DFT results

formula; system; theory; remark; net charge on Al from ground-state IAO population analysis [e]
amorphous Al2O3 on amorphous SiO2; "Al atom (bonded to 1 H at 1.69 Å and 4 O at 1.82 to 1.92 Å; bonded to the added H; 0.3 Å into the amorphous Al2O3 from the interface) at an O vacancy with added 2 H (charge +2; 1.8 Å into the amorphous Al2O3 from the interface) in a stack"; DFT-HSE06; "one small model of the interface; includes a wider rearrangement of the stack"; 1.22
amorphous Al2O3 on an amorphous InGaZn4O7 substrate; "Al atom (bonded to 4 O at 1.79 to 1.96 Å and 1 S at 2.29 Å; bonded to the added S; 2.2 Å into the amorphous Al2O3 from the interface) at an O vacancy with added S (charge 0; 0.1 Å into the amorphous Al2O3 from the interface) in a stack"; DFT-HSE06; "one small model of the interface; includes a wider rearrangement of the stack"; 1.20
(0001) GaN capped with Al2O3; "Al atom (bonded to 4 O at 1.66 to 1.92 Å; 2.3 Å from the defect's centre; 4.2 Å into the amorphous Al2O3 from the interface at the N face (000-1) of GaN) at interstitial H (charge +1; 2.1 Å into the amorphous Al2O3 from the interface at the N face (000-1) of GaN) in a stack"; DFT-HSE06; "one small model of the interface; the glass has partly ordered; includes a wider rearrangement of the stack"; 1.33
Si(001)–Al2O3 interface; "Al atom (bonded to 3 O at 1.65 to 1.72 Å; 2.2 Å from the defect's centre; 6.9 Å into the amorphous Al2O3 from the other interface) at an O vacancy (charge +2; 6.7 Å into the amorphous Al2O3 from the interface) in a stack"; DFT-HSE06; "one small model of the interface; includes a wider rearrangement of the stack; atoms move off their sites"; 1.48